Computed values

Q: What does PET-MAD-S 1.6+D3(BJ) (machine-learned potential) give for a sheet of orthorhombic ordered W0.5Mo0.5Se2 (space group Pmma) (1 layer)?
A: The energy of cleavage is 0.44 J/m².

Q: What does r2SCAN+D3(BJ) give for a sheet of rhombohedral Sb2STe2 (space group R3m) (3 layers) (remark: doubtful: it includes the strain energy of another functional's geometry)?
A: The energy of cleavage is 0.43 J/m².

Q: What does rev-vdW-DF2 give for a sheet of trigonal AlBCO (space group P3m1) (3 layers)?
A: The energy of cleavage is 0.45 J/m².

Task: estimate the PBE+D3(BJ) result for a sheet of 1T-platinum diselenide (space group P-3m1) (2 layers).
Answer: energy of cleavage 0.71 J/m²

Task: estimate the optB88-vdW result for a sheet of ZrSnSe4 (space group P2/m) (2 layers).
Answer: energy of cleavage 0.37 J/m²

Q: What does r2SCAN+D3(BJ) give for a sheet of InTeI (space group P21/c) (2 layers)?
A: The energy of cleavage is 0.20 J/m².

Task: estimate the rev-vdW-DF2 result for a sheet of MoO3-II (space group P21/m) (2 layers).
Answer: energy of cleavage 0.28 J/m²

Q: What does r2SCAN+rVV10 give for a sheet of 2H-WSSe (space group P6_3mc) (3 layers)?
A: The energy of cleavage is 0.43 J/m².